Simulation summary

Within r²SCAN, Sr₃W₂O₇ [I4/mmm, tetragonal] is found to have a formation energy of -2.6 eV per atom. Within HSE06, Mg₂Mn₃O₈ [C2/m, monoclinic] is found to have a calculated band gap of 3.8 eV. Within r²SCAN, PbNb2O6 [P-3] is found to have a magnetic moment of 0.0 μB per atom. Within r²SCAN, Ta₄CN₃ [Pm3̄m, cubic] is found to have a shear modulus of 158 GPa and a Young's modulus of 412 GPa. Within r²SCAN+rVV10, from the Fermi surface, Sr₃Ag₈TiNb₃O₁₃ [P1̄, triclinic] is found to have a mean plasma frequency of 3.13 eV. K₂FeO₃ [C2/c, monoclinic] was studied in r²SCAN+U, where its energy above competing phases equals 13 meV/atom. The (100) surface of NbGaSi [Fdd2] was studied in r²SCAN, where its surface energy equals 2.0 J/m². Within r²SCAN, the (100) facet of BeSiP₂ [Pca2₁, orthorhombic] is found to have a surface energy of 1.4 J/m². Within r²SCAN, the (112̄1) facet of Ca₂Pb₃Si₃O₁₁ [P6̄, hexagonal] (remark: perhaps lowered by a distortion) is found to have a surface energy of 0.9 J/m². Within r²SCAN, Li16Cu5Al11 [P-4m2] is found to have a volume of 14 Å³ per atom. Within r²SCAN, BiSb3 [R-3m] is found to have a density of 7.16 g/cm³, an energy above competing phases of 5 meV/atom, a cohesive energy of 2.48 eV/atom and a states at Fermi level of 0.078 per eV per atom. The (101) facet of Ba₂YAlO₅ [P2₁/m, monoclinic] was studied in r²SCAN, where its ionization energy equals 3.4 eV. Within Boltzmann equation in PET-MAD, on a structure that the potential relaxed and DFT didn't, Rb₂TlBiTe₃ [P2₁3, cubic] (temperature: 300) is found to have a mean lattice thermal conductivity at 300 K by the Boltzmann equation in a learned potential of 0.31 W/(m K), a lattice thermal conductivity in its best direction at 300 K by the Boltzmann equation in a learned potential of 0.31 W/(m K), a lattice thermal conductivity in its worst direction at 300 K by the Boltzmann equation in a learned potential of 0.31 W/(m K), a ratio of the best direction's lattice thermal conductivity to the worst's at 300 K by the Boltzmann equation in a learned potential of 1.00, a mean lattice thermal conductivity with one isotope of each element at 300 K by the Boltzmann equation in a learned potential of 0.31 W/(m K) and a mean width of the phonons, as a share of their frequency, at 300 K by the Boltzmann equation in a learned potential of 5.07 %. Within r²SCAN, MnHg2In4Sn2 [P2/m] (wavelength: 633, thickness: 10) is found to have a yellowness b* of 2, a chroma C* of 2, a share of sunlight that a flat surface absorbs of 23 %, a transmittance of daylight through a film 10 nm thick of 18 %, a width of the hyperbolic range of photon energy of 0.00 eV and a contrast of the reflectance between polarisations at 633 nm of 4 points. Ge₃₁Si [I4̄3m, cubic] (wavelength: 940, thickness: 600, diameter: 5, bias: 1.2, gap: HSE06, bands: hse06) was studied in a photodiode's simulation (drift-diffusion, with HSE06's gap and carriers and r²SCAN's spectrum), where its photodiode bandwidth equals 154.94 GHz, its quantum efficiency at 940 nm equals 78 %, its bandwidth-efficiency product equals 120.98 GHz and its saturation current density equals 69779.5 A/cm². Within Meep, on r²SCAN with the gap of G0W0 from r²SCAN, half-Heusler HfPdSn [F4̄3m, cubic] (gap: G0W0, wavelength: 365, period: 100, width: 30, height: 150) is found to have a wire-grid extinction ratio at 365 nm of 47.5 dB and a wire-grid transmittance at 365 nm of 60 %.